{"formula": "SnAuCu", "sg": "F-43m", "case": "Sn_{Au} (q = 0) defect, 24-atom cell, from the pure elements", "xc": "LDA", "remark": "doubtful: it includes the strain energy of another functional's geometry", "formation energy [eV]": -0.2}
{"formula": "ZnFe14Mn", "sg": "Cmmm", "case": "V_{Fe} (q = 0) defect (site 4 of 6), 32-atom cell, from the pure elements", "xc": "r²SCAN+rVV10", "remark": "doubtful: it includes the strain energy of another functional's geometry", "formation energy [eV]": 2.4}
{"formula": "Cd5PbS6", "sg": "Pm", "case": "S_{i} (q = 0) defect, 24-atom cell, from the pure elements", "xc": "PBEsol", "formation energy [eV]": 1.8}
{"formula": "GaCr3Zn2Se8", "sg": "R-3m", "case": "V_{Zn} (q = 0) defect, 28-atom cell, from the pure elements", "xc": "TM", "remark": "not the ground state; doubtful: it includes the strain energy of another functional's geometry", "formation energy [eV]": 1.9}
{"formula": "In3Al3N2As4", "sg": "P3m1", "case": "neutral In vacancy (next to 3 N), 36-atom cell, from the pure elements", "xc": "PET-OMAD-S (machine-learned potential)", "formation energy [eV]": 3.8}
{"formula": "Nb6WIr", "sg": "Amm2", "case": "neutral H interstitial, 32-atom cell, from the pure elements", "xc": "N12", "remark": "doubtful: it includes the strain energy of another functional's geometry", "formation energy [eV]": -0.1}
{"formula": "PtLaGe2", "sg": "P2_1/m", "case": "V_{Pt} (q = 0) defect, 32-atom cell, from the pure elements", "xc": "revTPSS", "remark": "doubtful: it includes the strain energy of another functional's geometry", "formation energy [eV]": 2.3}
{"formula": "Pd4Ni5", "sg": "I4/mmm", "case": "neutral Ni vacancy (next to 8 Ni and 4 Pd), 27-atom cell, Ni-rich", "xc": "HSE06", "remark": "doubtful: it includes the strain energy of another functional's geometry", "formation energy [eV]": 0.1}
{"formula": "Nb5S2", "sg": "P-1", "case": "S_{Nb} (q = 0) defect (13-fold site), 28-atom cell, Nb-rich", "xc": "PET-MAD-S 1.6 (machine-learned potential)", "formation energy [eV]": 2.2}
{"formula": "RhCaGeSi2", "sg": "I4mm", "case": "V_{Ca} (q = 0) defect, 25-atom cell, from the pure elements", "xc": "LAK", "remark": "doubtful: it includes the strain energy of another functional's geometry", "formation energy [eV]": 3.0}
{"formula": "BaMg2Sb2", "sg": "I4/mmm", "case": "neutral Sb vacancy, 45-atom cell, from the pure elements", "xc": "LDA", "remark": "doubtful: it includes the strain energy of another functional's geometry", "formation energy [eV]": 2.5}
{"formula": "HfZrGa6", "sg": "P4/mmm", "case": "neutral Ga vacancy (next to 8 Ga and 4 Hf), 32-atom cell, from the pure elements", "xc": "PBEsol", "formation energy [eV]": 0.4}
{"formula": "NiPdGe", "sg": "P4/nmm", "case": "Ge_{Pd} (q = 0) defect, 24-atom cell, from the pure elements", "xc": "HSE06", "remark": "doubtful: it includes the strain energy of another functional's geometry", "formation energy [eV]": 3.0}
{"formula": "TlAsTe2", "sg": "R3m", "case": "Te_{Tl} (q = 0) defect, 28-atom cell, from the pure elements", "xc": "HSE06", "remark": "doubtful: it includes the strain energy of another functional's geometry", "formation energy [eV]": 1.0}
{"formula": "Pb5Se3Te2", "sg": "Immm", "case": "Pb_{Se} (q = 0) defect (site 1 of 2), 30-atom cell, from the pure elements", "xc": "PBEsol", "formation energy [eV]": 2.5}
{"formula": "Al3GaIn2Sb6", "sg": "P3m1", "case": "Ga_{i} (q = 0) defect, 36-atom cell, from the pure elements", "xc": "HSE06", "remark": "doubtful: it includes the strain energy of another functional's geometry", "formation energy [eV]": 2.2}
{"formula": "Al2CuCo", "sg": "Fm-3m", "case": "V_{Co} (q = 0) defect, 32-atom cell, from the pure elements", "xc": "PBEsol", "formation energy [eV]": 0.9}
{"formula": "Al3ZnCu4", "sg": "Pmma", "case": "V_{Cu} (q = 0) defect (site 1 of 2), 32-atom cell, from the pure elements", "xc": "HSE06", "remark": "doubtful: it includes the strain energy of another functional's geometry", "formation energy [eV]": 0.5}
{"formula": "Ni2TiSi6", "sg": "P-3m1", "case": "V_{Si} (q = 0) defect (next to 1 Ni, 3 Si and 3 Ti), 36-atom cell, from the pure elements", "xc": "PBEsol", "formation energy [eV]": 1.3}
{"formula": "NiPt7", "sg": "Fm-3m", "case": "O_{i} (q = 0) defect, 32-atom cell, from the pure elements", "xc": "BLYP", "remark": "doubtful: it includes the strain energy of another functional's geometry", "formation energy [eV]": 2.1}
{"formula": "TiTa2Sr3O9", "sg": "P-3m1", "case": "V_{Sr} (q = 0) defect (site 2 of 2), 30-atom cell, from the pure elements", "xc": "PBEsol", "formation energy [eV]": 2.4}
{"formula": "GaAl6As6Sb", "sg": "Cm", "case": "neutral As vacancy (site 3 of 6), 42-atom cell, from the pure elements", "xc": "r²SCAN+D3(BJ)", "remark": "doubtful: it includes the strain energy of another functional's geometry", "formation energy [eV]": 4.7}
{"formula": "MoSi2C3", "sg": "P6_3mc", "case": "C_{Si} (q = 0) defect (site 1 of 2), 48-atom cell, from the pure elements", "xc": "PET-OMAD-S (machine-learned potential)", "formation energy [eV]": 3.4}
{"formula": "Al3Co2Ti", "sg": "P4/mmm", "case": "Ti_{Al} (q = 0) defect (8-fold site), 24-atom cell, from the pure elements", "xc": "SevenNet-l3i5 (machine-learned potential)", "formation energy [eV]": 0.2}
{"formula": "tetragonal barium titanium oxide", "sg": "P4mm", "case": "V_{O} (q = 0) defect (next to 2 Ti), 30-atom cell, from the pure elements", "xc": "r²SCAN+rVV10", "remark": "doubtful: it includes the strain energy of another functional's geometry", "formation energy [eV]": 6.1}
{"formula": "HgRbCsTe", "sg": "F-43m", "case": "V_{Rb} (q = 0) defect, 32-atom cell, from the pure elements", "xc": "MACE-MPA-0 (machine-learned potential)", "formation energy [eV]": 1.4}
{"formula": "Zr4AuIn3", "sg": "P4/mmm", "case": "neutral Au-on-In antisite (site 1 of 2), 32-atom cell, from the pure elements", "xc": "PBEsol", "formation energy [eV]": -0.2}
{"formula": "Al5Ga5CdO16", "sg": "Cm", "case": "V_{O} (q = 0) defect (site 8 of 12), 27-atom cell, from the pure elements", "xc": "MACE-MPA-0 (machine-learned potential)", "formation energy [eV]": 5.3}
{"formula": "Al2InSb3", "sg": "Pm", "case": "V_{In} (q = 0) defect (site 1 of 2), 24-atom cell, from the pure elements", "xc": "PET-OMat-S+D3(BJ) (machine-learned potential)", "formation energy [eV]": 2.2}
{"formula": "SnSSe", "sg": "C2", "case": "Se_{S} (q = 0) defect, 36-atom cell, from the pure elements", "xc": "PBEsol", "formation energy [eV]": 0.1}
{"formula": "Mn3Si", "sg": "Fm-3m", "case": "neutral Si vacancy, 32-atom cell, Mn-rich", "xc": "LDA", "remark": "doubtful: it includes the strain energy of another functional's geometry", "formation energy [eV]": 4.5}
{"formula": "Al6Cd4O12Te", "sg": "I-43m", "case": "Al_{Cd} (q = 0) defect, 46-atom cell, from the pure elements", "xc": "r²SCAN+rVV10", "formation energy [eV]": -1.1}